First-principles data

| compound | symmetry | method | remark | highest phonon wavenumber at q = 0 (without LO–TO splitting) [1/cm] |
|---|---|---|---|---|
| ZrMo3S6Te2 | P3m1 | rVV10 | without LO-TO splitting | 405 |